First-principles data

With r2SCAN+rVV10, we obtain for the band of the antisymmetric deformation of SnH3 bonded to Si (2 modes per cell) at the reacting site after the step SnH4(g) → SnH3* + H* (at the two atoms of one dimer (bare Si and bare Si)) on clean Si(001)-2×1 (2.4 nm² cell) (remark: not checked against measurements; this method's intensities are noisy on Si and Ge, and weak ones by twofold or more; the product may have lower forms) a surface-normal component of the infrared intensity per cell of 7.7 km/mol.
Calculations on the band of the bend of HfH bonded to five C, N and O (mixed with the torsion of OH bonded to Si; one mode per cell) at the reacting site after the step O-Hf(C5H5)(NMe2)2* → O-HfH(C5H5)(NMe2)* + MeN=CH2 (earlier: HfCp(NMe2)3 binds at O-H and loses NMe2 as HNMe2) on α-cristobalite SiO2(101) with 4.9 single silanols per nm² (1.6 nm² cell) with rev-vdW-DF2 (remark: not checked against measurements; the product may have lower forms) yield a surface-normal component of the infrared intensity per cell of 39 km/mol.
With r2SCAN+rVV10, we obtain for the band of the scissor of NH2 bonded to Hf and Si (the higher in wavenumber of 2 such; one mode per cell) at the reacting site after the step N-H* + Hf(OMe)4 → N-Hf(OMe)3* + MeOH on β-Si<sub>3</sub>N<sub>4</sub>(0001) with 6.0 NH<sub>2</sub>/nm² and 6.0 NH/nm² (cell area 1.5 nm²) (remark: not checked against measurements; the product may have lower forms) a surface-normal component of the infrared intensity per cell of 18 km/mol.
With DFT (PBEsol), we obtain for the band of the bend of OH bonded to two Al (one mode per cell) at the reacting site before the step O-MoF5* + H2O → O-MoF4(OH)* + HF (earlier: MoF6 binds at O-H and loses F as HF) on hydroxylated α-Al2O3(0001), with 15.3 bridging OH per nm² (1.4 nm² cell) (remark: not checked against measurements; less sure, as it couples to atoms that were held) a surface-normal component of the infrared intensity per cell of 1.4 km/mol.